DFT results

According to r2SCAN+D3(BJ), the aragonite calcium carbonate(001) surface in Pnma (11.9 Å thin film) has a surface energy of 0.87 J/m². When CaCO3 (R-3c) is measured, the surface energy is 0.23 J/m² (experimental).
According to DFT (PBEsol), Ac4Cu3AgO4SeS3 in Cm has a hole mass (harmonic mean over directions) of 0.611 m_e and an energy of mixing from Ac4Cu4O4SeS3 and Ac4Ag4O4SeS3 in the I4mm structure of 9.974 meV/atom.
According to hybrid DFT (HSE06), In3B2P2As3 in Cm has a density of states within about 0.4 eV of the Fermi level of 0.019 states/eV per atom.
According to SG4, the BaSr2Mg2In2(11-20) surface in R-3m (13.0 Å thin film) has a work function of 3.03 eV.
At the DFT-LDA level, CeHg3 in P63/mmc (remark: doubtful: it includes the strain energy of another functional's geometry) shows a formation energy of -0.38 eV per atom.
According to EV93, Pb substituting for In in BaInSnH in P3m1 (1 in 9) has a calculated gap between filled and empty levels of 0.000 eV.
At the HSE06+D3 level, an aluminum dopant on an indium site (site 2 of 2) in γ-indium monoselenide in R3m (doped with 25% aluminum) shows a calculated widest gap near the Fermi level of 1.592 eV and a calculated gap between filled and empty levels of 1.592 eV. Measurements on undoped InSe (γ, R3m) find a band gap of 1.29 eV.
According to DFT (PBEsol), the Sn2GeSe3(11-20) surface in P3m1 (8.2 Å thin film) has an electron affinity of 3.99 eV.
At the DFT (PBEsol) level, a neutral copper vacancy in ordered TiPtCuIn0.5Al0.5 in P-4m2 (32-site supercell, all Δμ = 0 relative to the elemental phases) shows a formation energy of 0.20 eV.
According to DFT (PBEsol), the HfFeP(100) surface in Pnma (9.3 Å thin film) has a density of states within about 0.2 eV of the Fermi level of 0.689 states/eV per atom.
At the DFT (r2SCAN) level, Ta5VCo10 in Immm (remark: doubtful: it relaxed to a cell whose proportions differ from the given one's by over 8%) shows a net magnetic moment of 0.57 μB per atom.
According to hybrid DFT (HSE06), a neutral indium-on-scandium antisite (site 3 of 3) in ordered Sc0.375In0.125Al0.5N in Cm (calculated in a cell of 32 atoms) has a calculated widest gap near the Fermi level of 2.838 eV and a calculated gap between filled and empty levels of 2.838 eV.